When SiCl3 on (110)-oriented tetragonal MoSi2 with a mixed Mo/Si terminating layer is calculated with rev-vdW-DF2 (remark: this method missed its lab check), the formation energy relative to HCl(g), SiH4(g) and H2(g) is -3.99 eV.

When the reaction O-H* + (O)2AlEt* → (O)3Al* + C2H6 (later ligand exchange; following O-H* + AlEt3 → O-AlEt2* + C2H6 and then O-H* + O-AlEt2* → (O)2AlEt* + C2H6; the grafted Al is bonded to one Al, two O and one OH of the surface) on hydroxylated (0001) surface of α-Al2O3 with a bridging OH density of 15.3 nm⁻² (1.37 nm² cell) is calculated with HSE06-D3(BJ)//r2SCAN+rVV10 (remark: r2SCAN+rVV10 missed its lab check on barriers), the forward activation energy is 1.98 eV.

We ran PBE0-D4//rev-vdW-DF2 on crystalline Ga(C7H13N)(N3)H2 (C7H13N SMILES: C1CN2CCC1CC2) (molecular crystal, space group P21/c, 8 formula units per primitive cell, an ordered model of a disordered crystal) (remark: the same calculation in rev-vdW-DF2 missed its lab check on differences between like compounds) and found that its ΔE_sub (static, no vibrations) is 106.0 kJ mol⁻¹, its estimated sublimation enthalpy ΔH_sub at 298 K (static ΔE_sub − 2RT) is 101.1 kJ mol⁻¹ and its D4 dispersion correction to the static sublimation energy is 87.4 kJ mol⁻¹.

When oxygen-site nitrogen (N_O) in zinc oxide (ZnO) (charge +1, spin 1, about C1 symmetry, nucleus: Zn with 3 O at 1.92 Å and 1 N at 2.19 Å, 2.19 Å from the atom with the most spin, mean of 2 alike) is calculated with PBEsol on HSE06 geometries (remark: this charge is never the stable one; the isotropic part lacks core polarization), the isotropic hyperfine coupling constant of ⁶⁷Zn is -14.3 MHz and the ⁶⁷Zn anisotropic hyperfine constant b (A∥ = a + 2b) is 3.96 MHz.

When gaseous PI (name: phosphorus monoiodide) is calculated with binary-encounter-Bethe (BEB) theory on Hartree-Fock orbitals with an ωB97M-V threshold (remark: not checked against measurements), the σ_max (total electron-impact ionization) is 9.20 Å² and the electron energy at the ionization cross section maximum is 53 eV.

We ran transition-state theory on r2SCAN+rVV10 on the reaction RuO3(OH)* + H2 → RuHO2(OH)2* on TiN(111), with a full layer of O in the places of the next N, and H on one O in three, carrying the product of O-H* + RuO4 → O* and (RuO4·H)* (0.93 nm² cell, gas at 10 Pa) (remark: not checked against measurements; the reference surface relaxed to a lower form) and found that its base-10 logarithm of the reverse rate coefficient in s⁻¹ at 250 °C is 1.6.

When the reaction O-SiCl3* + H2O → O-SiCl2(OH)* + HCl (co-reactant's ligand exchange; following O-H* + SiCl4 → O-SiCl3* + HCl; the grafted Si is bonded to one O of the surface) on amorphous SiO2 with 4.1 OH per nm² (1.45 nm² cell) is calculated with ωB97M-V//r2SCAN+rVV10 (remark: not checked against measurements; one patch of a glass that a learned potential made), the pre-reaction adsorption energy, negative when bound is -0.52 eV, the E(separated products) − E(separated reactants) is -0.13 eV, the energy of reaction from isolated reactants to isolated products, at the best site identified is -0.29 eV, the reaction energy ΔE, separated reactants → adsorbed products (before desorption) is -0.46 eV and the energy of desorption of the gaseous product is 0.32 eV.

When the reaction Ru(acac)* → Ru* + acac* on Ru(10-15) (acac: acetylacetonate) is calculated with RPBE//rev-vdW-DF2, the forward activation barrier from the adsorbed reactant is 0.48 eV.

We ran r2SCAN on r2SCAN+rVV10 geometries on an O atom (bonded to 2 C) of gaseous 1-methoxy-2-methyl-2-propanol (Hmmp) (isolated molecule) and found that its Bader charge on O in the ground state is -1.15 e and its Bader atomic charge q(O) in the core-hole final state, hole charge counted is -0.65 e.

When the aqueous equilibrium [Zn(C2H7NO)(H2O)4]²⁺ + C2H7NO ⇌ [Zn(C2H7NO)2(H2O)2]²⁺ + 2 H2O (ligand, in any protonation state: ethanolamine) is calculated with r2SCAN-D4/SMD//B3LYP-D4 with 12 explicit outer waters (remark: the same calculation in ωB97M-V/SMD missed its lab check; the method's mean absolute error on like measurements is 1.9 log units), the log K for binding at 25 °C is 1.9.

We ran transition-state theory on r2SCAN+rVV10 on one triplet O2 molecule in hydrogenated amorphous carbon (a-C:H) with 36% H (modelled as C96H54) (at one cell's bottleneck, in a ring of 17 C atoms, centred 1.63 Å from the nearest atom of the undisturbed glass, closest contact O to H 1.96 Å) (remark: not checked against measurements; the glass is a bond-switching model; the search can miss sites where the gas takes an electron or reacts; a lower path may be missing; uncertain by an order of magnitude or more; a real film may be far more permeable) and found that its log10 of that cell's dilute-gas permeability in mol/(m s Pa) at 200 °C is -30.6 and its log10 of that cell's dilute-gas permeability in mol/(m s Pa) at 400 °C is -26.1.

When the gas-phase dissociation HfCp(NMe2) → Hf(NMe2) + Cp is calculated with B2GP-PLYP-D3(BJ)//ωB97X-D3(BJ) (remark: not checked against measurements), the ΔE_diss(0 K) is 4.25 eV.